Simulation summary

At the DD-PBE0 on HSE06 geometries level, a substitutional As atom paired with a F interstitial in Si-I (charge +1, spin 1/2, about Cs symmetry, nucleus: Si with 4 Si at 2.34 to 2.36 Å, 5.51 Å from the atom with the most spin, mean of 2 alike) (remark: this charge is never the stable one; probably depends on the cell's size) shows an atomic spin population (Voronoi partitioning) of 0.012 electrons.

At the r2SCAN on HSE06 geometries level, an O monovacancy paired with a H interstitial in sinoite (Si2N2O) (charge -2, spin 1/2, about C1 symmetry, nucleus: Si with 3 N at 1.79 to 1.83 Å and 1 Si at 2.29 Å, 2.29 Å from the atom with the most spin) shows an atomic spin population (Voronoi partitioning) of 0.221 electrons.

According to PBEsol on HSE06 geometries, N on O's site next to a vacancy of O in rutile SnO2 (space group P42/mnm) (charge +2, spin 1/2, about C2v symmetry, nucleus: Sn with 4 O at 1.96 to 2.04 Å and 1 N at 2.07 Å, 2.07 Å from the atom with the most spin, mean of 2 alike) has an atomic spin population (Voronoi partitioning) of -0.010 electrons.

At the r2SCAN on HSE06 geometries level, Mg on Si's site next to interstitial F in alpha-quartz SiO2 (space group P3221) (charge -2, spin 1/2, about C1 symmetry, nucleus: Si with 4 O at 1.64 to 1.69 Å and 1 F at 1.77 Å, 1.67 Å from the atom with the most spin) shows an atomic spin population (Voronoi partitioning) of -0.016 electrons.

According to PBEsol on HSE06 geometries, Sn on Ga's site next to a vacancy of Ga in wurtzite GaN (space group P63mc) (charge -1, spin 1/2, about C1 symmetry, nucleus: Sn with 4 N at 1.96 to 2.11 Å, part of the defect, 4.63 Å from the atom with the most spin) has an atomic spin population (Voronoi partitioning) of 0.000 electrons.

At the HSE06 hybrid DFT level, a vacancy of O in cubic Y2O3 (space group Ia-3) (charge +1, spin 1/2, about C1 symmetry, nucleus: Y with 5 O at 2.17 to 2.27 Å, 4.23 Å from the atom with the most spin) shows an atomic spin population (Voronoi partitioning) of 0.175 electrons, a s-projected spin magnetization within the atom's PAW sphere of 0.008 electrons, a p-projected spin magnetization within the atom's PAW sphere of 0.035 electrons, a d-orbital spin population in the atom's PAW sphere of 0.032 electrons and an atomic f spin population ρf (PAW sphere) of 0.003 electrons.

According to HSE06 hybrid DFT, Fe on In's site in bixbyite In2O3 (space group Ia-3) (charge 0, spin 5/2, on the In site with 6 O at a mean 2.19 Å, about C2 symmetry, nucleus: In with 6 O at 2.12 to 2.24 Å, 3.35 Å from the atom with the most spin, mean of 2 alike) has an atomic spin population (Voronoi partitioning) of 0.001 electrons and a p-projected spin magnetization within the atom's PAW sphere of 0.001 electrons.

At the DD-PBE0 on HSE06 geometries level, Cu substituting for Zn paired with F substituting for O in wurtzite ZnO (space group P6_3mc) (charge +1, spin 1/2, about Cs symmetry, nucleus: Cu with 3 O at 1.87 to 1.90 Å, part of the defect and with the most spin) shows an atomic spin population (Voronoi partitioning) of 0.745 electrons.

At the r2SCAN on HSE06 geometries level, C substituting for O in HfZrO4 (space group Pc) (polar orthorhombic phase, Hf and Zr in alternate (001) planes, charge -1, spin 1/2, on the O site with 2 Hf and 2 Zr at a mean 2.19 Å, about C1 symmetry, nucleus: Hf with 6 O at 2.08 to 2.31 Å and 1 C at 2.23 Å, 2.23 Å from the atom with the most spin) (remark: this charge is never the stable one) shows an atomic spin population (Voronoi partitioning) of 0.040 electrons.

According to DD-PBE0 on HSE06 geometries, a C interstitial in monoclinic HfO2 (space group P2_1/c) (charge +1, spin 1/2, about C1 symmetry, nucleus: Hf with 7 O at 2.03 to 2.22 Å, 3.0 Å from the atom with the most spin) has an atomic spin population (Voronoi partitioning) of 0.014 electrons.

At the HSE06 hybrid DFT level, B substituting for Si paired with C substituting for Si in β-Si3N4 (charge +1, spin 1, about Cs symmetry, nucleus: Si with 4 N at 1.73 to 1.75 Å, 3.15 Å from the atom with the most spin, mean of 2 alike) shows an atomic spin population (Voronoi partitioning) of 0.001 electrons, a s-projected spin magnetization within the atom's PAW sphere of -0.001 electrons, a p-projected spin magnetization within the atom's PAW sphere of -0.001 electrons and a d-orbital spin population in the atom's PAW sphere of 0.001 electrons.

At the PBEsol on HSE06 geometries level, Mg substituting for Si paired with a Si monovacancy in 4H-SiC (space group P6_3mc) (4H polytype, charge +1, spin 3/2, on the quasi-cubic site of Si and the quasi-cubic site of Si, about C1 symmetry, nucleus: Si with 4 C at 1.83 to 1.90 Å, 1.83 Å from the atom with the most spin) (remark: a state with opposed spins is lower; the ground state is unsure) shows an atomic spin population (Voronoi partitioning) of 0.016 electrons.

According to r2SCAN on HSE06 geometries, a vacancy of Al in wurtzite AlN (space group P63mc) (charge -1, spin 1, about Cs symmetry, nucleus: N with 3 Al at 1.79 to 1.82 Å, 3.37 Å from the atom with the most spin, mean of 2 alike) has an atomic spin population (Voronoi partitioning) of 0.145 electrons.

At the r2SCAN on HSE06 geometries level, Si substituting for Al paired with an O monovacancy in corundum (Al2O3) (charge -2, spin 1/2, about C1 symmetry, nucleus: O with 3 Al at 1.78 to 1.85 Å, 2.37 Å from the atom with the most spin) shows an atomic spin population (Voronoi partitioning) of 0.081 electrons.

At the r2SCAN on HSE06 geometries level, Fe substituting for Ti in rutile (TiO2) (charge +1, spin 3/2, about C2v symmetry, nucleus: Ti with 6 O at 1.92 to 2.02 Å, 2.94 Å from the atom with the most spin, mean of 2 alike) (remark: this charge is never the stable one; the ground state is unsure) shows an atomic spin population (Voronoi partitioning) of 0.002 electrons.

At the r2SCAN on HSE06 geometries level, a H interstitial in monoclinic ZrO2 (charge 0, spin 1/2, about C1 symmetry, nucleus: Zr with 7 O at 2.05 to 2.30 Å, 5.71 Å from the atom with the most spin) (remark: this charge is never the stable one) shows an atomic spin population (Voronoi partitioning) of 0.010 electrons.

According to PBEsol on HSE06 geometries, a vacancy of P in zinc-blende GaP (space group F-43m) (charge 0, spin 1/2, about Cs symmetry, nucleus: P with 4 Ga at 2.35 to 2.37 Å, 2.35 Å from the atom with the most spin, mean of 2 alike) (remark: this charge is never the stable one) has an atomic spin population (Voronoi partitioning) of 0.038 electrons.

According to HSE06 hybrid DFT, Ni substituting for Ga in beta-Ga2O3 (charge -1, spin 1, on the Ga site with 6 O at a mean 2.00 Å, about Cs symmetry, nucleus: Ni with 6 O at 2.01 to 2.14 Å, part of the defect and with the most spin) has an atomic spin population (Voronoi partitioning) of 1.746 electrons, a s-projected spin magnetization within the atom's PAW sphere of 0.003 electrons, a p-projected spin magnetization within the atom's PAW sphere of 0.001 electrons and a d-orbital spin population in the atom's PAW sphere of 1.730 electrons.

At the HSE06 hybrid DFT level, P substituting for Si in HfSiO4 (space group I4_1/amd) (charge 0, spin 1/2, about C2 symmetry, nucleus: Hf with 8 O at 2.11 to 2.28 Å, 3.72 Å from the atom with the most spin, mean of 2 alike) (remark: this charge is never the stable one) shows an atomic spin population (Voronoi partitioning) of 0.004 electrons and a d-orbital spin population in the atom's PAW sphere of 0.004 electrons.

At the r2SCAN on HSE06 geometries level, a substitutional O atom in cubic diamond (C) (charge +1, spin 1/2, about C3v symmetry, nucleus: C with 4 C at 1.54 to 1.55 Å, 2.52 Å from the atom with the most spin, mean of 6 alike) shows an atomic spin population (Voronoi partitioning) of 0.010 electrons.